Calculated properties

Within PBEsol, tetragonal Ti₃SrBa₂O₉ [P4mm, No. 99] (+0.8% biaxial strain parallel to (001)) is found to have a lattice constant a of 3.968 Å, a lattice constant c of 11.87 Å, a density of 5.775 g/cm³, a mean distance to the nearest neighbour of 2.096 Å, a shortest distance from O to its first shell of neighbours of 1.844 Å and a longest distance from O to its first shell of neighbours of 1.987 Å.

As measured, NiO (R-3m) has a = 4.18 Å (NaCl type, rhombohedrally distorted) and a density of 6.79 g/cm³ (trigonal, 296 K, X-ray density). Within PBE, rhombohedral NiO [R-3m, No. 166] is found to have a lattice constant a of 2.972 Å, a lattice constant c of 7.216 Å, a density of 6.741 g/cm³ and a mean distance to the nearest neighbour of 2.095 Å.

Within PBE, TiVO4 [I-4m2] (-2.4% uniaxial strain along [001]) is found to have a lattice constant a of 3.796 Å, a lattice constant c of 9.347 Å, a density of 4.015 g/cm³, a mean distance to the nearest neighbour of 1.932 Å, a shortest distance from Ti to its first shell of neighbours of 1.939 Å and a longest distance from Ti to its first shell of neighbours of 2.008 Å.

SnGeO4 [Cmmm] was studied in PBEsol, where its lattice constant a equals 6.450 Å, its lattice constant b equals 6.562 Å, its lattice constant c equals 3.060 Å, its density equals 6.547 g/cm³, its mean distance to the nearest neighbour equals 1.929 Å and its shortest distance from O to its first shell of neighbours equals 1.883 Å.

Within PBEsol, Cd4S3Te [P3m1] (-2.4% biaxial strain in the (0001) plane) is found to have a lattice constant a of 4.133 Å, a lattice constant c of 14.19 Å, a density of 5.327 g/cm³, a mean distance to the nearest neighbour of 2.543 Å, a shortest distance from Cd to its first shell of neighbours of 2.495 Å and a longest distance from Cd to its first shell of neighbours of 2.793 Å.

In the lab, TiSrO3 (Pm-3m) shows a = 3.905 Å (cubic perovskite, bulk) and a density of 5.15 g/cm³ (cubic). Within r2SCAN, cubic TiSrO₃ [Pm-3m, No. 221] is found to have a lattice constant a of 3.907 Å, a density of 5.109 g/cm³, a mean distance to the nearest neighbour of 2.115 Å, a shortest distance from Sr to its first shell of neighbours of 2.763 Å and a longest distance from Sr to its first shell of neighbours of 2.763 Å.

Ge7Si [Amm2] was studied in PBE, where its lattice constant a equals 4.056 Å, its lattice constant b equals 8.106 Å, its lattice constant c equals 11.43 Å, its density equals 4.740 g/cm³, its mean distance to the nearest neighbour equals 2.465 Å and its shortest distance from Si to its first shell of neighbours equals 2.446 Å.

Within PBEsol, Sr2TiPbO6 [P4/mmm] is found to have a lattice constant a of 5.722 Å, a lattice constant c of 4.084 Å, a density of 6.535 g/cm³, a mean distance to the nearest neighbour of 2.149 Å, a shortest distance from Pb to its first shell of neighbours of 2.042 Å and a longest distance from Pb to its first shell of neighbours of 2.117 Å.

When unstrained Zn (distorted hcp, P63/mmc) is measured, the density is 7.13 g/cm³. When unstrained Zn (hcp, P63/mmc) is measured, a = 2.66, c = 4.96 Å. hcp Zn (uniaxial [0001] strain of +2%) was studied in PBEsol, where its lattice constant a equals 2.605 Å, its lattice constant c equals 4.893 Å, its density equals 7.552 g/cm³, its mean distance to the nearest neighbour equals 2.605 Å, its shortest distance from Zn to its first shell of neighbours equals 2.605 Å and its longest distance from Zn to its first shell of neighbours equals 2.872 Å.

monoclinic Al₂Ga₂SiO₈ [C2/m, No. 12] was studied in PBE, where its lattice constant a equals 12.14 Å, its lattice constant b equals 2.919 Å, its lattice constant c equals 9.272 Å, its density equals 4.370 g/cm³, its mean distance to the nearest neighbour equals 1.832 Å and its β of the conventional cell equals 126.1 °.

Within PBEsol, a 2D sheet of NbWTe₄ is found to have a lattice constant a of 3.534 Å, a lattice constant b of 6.125 Å, a mean distance to the nearest neighbour of 2.729 Å, a height between the outermost atoms of 3.838 Å, a shortest distance from Te to its first shell of neighbours of 2.710 Å and a longest distance from Te to its first shell of neighbours of 2.793 Å.

Within PBEsol, rhombohedral GaInPSb [R3m, No. 160] is found to have a lattice constant a of 4.229 Å, a lattice constant c of 41.81 Å, a density of 5.190 g/cm³, a mean distance to the nearest neighbour of 2.516 Å, a shortest distance from P to its first shell of neighbours of 2.360 Å and a longest distance from P to its first shell of neighbours of 2.575 Å.

Within PBE, tetragonal ordered Sn₀.₅Si₀.₅C [P-4m2, No. 115] is found to have a lattice constant a of 3.327 Å, a lattice constant c of 4.762 Å, a density of 5.382 g/cm³ and a mean distance to the nearest neighbour of 1.996 Å.

MnCoNi6 [Pmm2] (+2% uniaxial strain along [010]) was studied in PBEsol, where its lattice constant a equals 3.994 Å, its lattice constant b equals 5.034 Å, its lattice constant c equals 4.253 Å, its density equals 9.049 g/cm³, its mean distance to the nearest neighbour equals 2.451 Å and its shortest distance from Ni to its first shell of neighbours equals 2.447 Å.

Within PBEsol, cubic Ga₄ZnCdO₈ [F-43m, No. 216] is found to have a lattice constant a of 8.503 Å, a density of 6.316 g/cm³, a mean distance to the nearest neighbour of 2.005 Å, a shortest distance from O to its first shell of neighbours of 1.985 Å and a longest distance from O to its first shell of neighbours of 2.102 Å.

Within PBEsol, monoclinic AgLiP₂Te₆ [C2, No. 5] is found to have a lattice constant a of 11.82 Å, a lattice constant b of 7.609 Å, a lattice constant c of 7.138 Å, a density of 5.639 g/cm³, a mean distance to the nearest neighbour of 2.584 Å and a β of the conventional cell of 120.2 °.

Within PBEsol, a 2D sheet of Nb₂PdS₆ is found to have a lattice constant a of 3.231 Å, a lattice constant b of 17.95 Å, a mean distance to the nearest neighbour of 2.389 Å and a height between the outermost atoms of 3.649 Å.

monoclinic Ga₆PAs₂Sb₃ [Pm, No. 6] (uniaxial [010] strain of -0.5%) was studied in PBEsol, where its lattice constant a equals 7.179 Å, its lattice constant b equals 4.125 Å, its lattice constant c equals 10.15 Å, its density equals 5.330 g/cm³, its mean distance to the nearest neighbour equals 2.469 Å and its shortest distance from P to its first shell of neighbours equals 2.349 Å.

ZrTi3O8 [Cm] (+0.8% biaxial strain in the (100) plane) was studied in PBE, where its lattice constant a equals 12.47 Å, its lattice constant b equals 3.853 Å, its lattice constant c equals 6.797 Å, its density equals 3.861 g/cm³, its mean distance to the nearest neighbour equals 1.888 Å and its shortest distance from O to its first shell of neighbours equals 1.775 Å.

orthorhombic ordered Si₂.₅Ge₀.₅C₂ [Imm2, No. 44] (-1.5% biaxial strain parallel to (001)) was studied in r2SCAN, where its lattice constant a equals 3.111 Å, its lattice constant b equals 16.18 Å, its lattice constant c equals 4.642 Å, its density equals 3.711 g/cm³, its mean distance to the nearest neighbour equals 1.932 Å and its shortest distance from Ge to its first shell of neighbours equals 2.270 Å.

Within PBE, orthorhombic Zr₂CeCaO₇ [Imma, No. 74] (+3% biaxial strain parallel to (100)) is found to have a lattice constant a of 7.318 Å, a lattice constant b of 7.828 Å, a lattice constant c of 10.96 Å, a density of 5.023 g/cm³, a mean distance to the nearest neighbour of 2.163 Å and a shortest distance from Ce to its first shell of neighbours of 2.279 Å.

orthorhombic CdYRbN₂ [P222, No. 16] (+1.2% biaxial strain parallel to (100)) was studied in PBEsol, where its lattice constant a equals 5.886 Å, its lattice constant b equals 6.193 Å, its lattice constant c equals 6.761 Å, its density equals 4.242 g/cm³, its mean distance to the nearest neighbour equals 2.487 Å and its shortest distance from Cd to its first shell of neighbours equals 2.376 Å.

Within PBEsol, trigonal VNb₃Ta₂N₆ [P3m1, No. 156] (uniaxial [1-100] strain of +1%) is found to have a lattice constant a of 2.923 Å, a lattice constant c of 16.92 Å, a density of 10.36 g/cm³, a mean distance to the nearest neighbour of 2.182 Å, a shortest distance from N to its first shell of neighbours of 2.114 Å and a longest distance from N to its first shell of neighbours of 2.222 Å.

Within PBE+D3(BJ), trigonal ordered SnS₀.₅Se₁.₅ [P-3m1, No. 164] (-3% biaxial strain parallel to (0001)) is found to have a lattice constant a of 3.684 Å, a lattice constant c of 24.49 Å, a density of 5.841 g/cm³, a mean distance to the nearest neighbour of 2.656 Å, a shortest distance from S to its first shell of neighbours of 2.592 Å and a longest distance from S to its first shell of neighbours of 2.592 Å.

orthorhombic GeSi₄C [Imm2, No. 44] was studied in PBEsol, where its lattice constant a equals 3.587 Å, its lattice constant b equals 3.593 Å, its lattice constant c equals 15.51 Å, its density equals 3.274 g/cm³ and its mean distance to the nearest neighbour equals 2.169 Å.

tetragonal RuHfSr₃O₇ [I4mm, No. 107] was studied in PBE, where its lattice constant a equals 4.052 Å, its lattice constant c equals 20.80 Å, its density equals 6.363 g/cm³, its mean distance to the nearest neighbour equals 2.160 Å, its shortest distance from Sr to its first shell of neighbours equals 2.422 Å and its longest distance from Sr to its first shell of neighbours equals 2.930 Å.

Experiment gives Si3N4 (P63/m) a = 7.608, c = 2.911 Å (β) and a density of 3.1 g/cm³ (β, ceramic, hot-pressed). beta-Si3N4 [P63/m] was studied in PBEsol, where its lattice constant a equals 7.627 Å, its lattice constant c equals 2.911 Å, its density equals 3.177 g/cm³, its mean distance to the nearest neighbour equals 1.737 Å and its shortest distance from Si to another atom equals 1.734 Å.

As measured, unstrained AlLiH4 (monoclinic, P21/c) has a density of 0.92 g/cm³ (298 K). β-AlLiH₄ (uniaxial [001] strain of +2%) was studied in PBEsol, where its lattice constant a equals 4.496 Å, its lattice constant c equals 10.14 Å, its density equals 1.230 g/cm³, its mean distance to the nearest neighbour equals 1.712 Å, its shortest distance from Li to its first shell of neighbours equals 2.008 Å and its longest distance from Li to its first shell of neighbours equals 2.150 Å.

Within r2SCAN, Mg2ZnO3 [P3m1] (-0.8% biaxial strain in the (0001) plane) is found to have a lattice constant a of 3.242 Å, a lattice constant c of 15.46 Å, a density of 3.824 g/cm³, a mean distance to the nearest neighbour of 1.965 Å, a shortest distance from Zn to its first shell of neighbours of 1.976 Å and a longest distance from Zn to its first shell of neighbours of 1.984 Å.

Within PBE+D3(BJ), trigonal BiSbSe₂ [P3m1, No. 156] is found to have a lattice constant a of 4.160 Å, a lattice constant c of 22.41 Å, a density of 7.247 g/cm³ and a mean distance to the nearest neighbour of 2.892 Å.

orthorhombic SnGeSeTe [Pmn2₁, No. 31] was studied in rev-vdW-DF2, where its lattice constant a equals 4.195 Å, its lattice constant b equals 11.71 Å, its lattice constant c equals 4.493 Å, its density equals 5.989 g/cm³ and its mean distance to the nearest neighbour equals 2.768 Å.

orthorhombic Si₂CGe [Pmn2₁, No. 31] was studied in PBE, where its lattice constant a equals 3.437 Å, its lattice constant b equals 7.168 Å, its lattice constant c equals 4.905 Å, its density equals 3.870 g/cm³, its mean distance to the nearest neighbour equals 2.025 Å and its shortest distance from C to its first shell of neighbours equals 1.919 Å.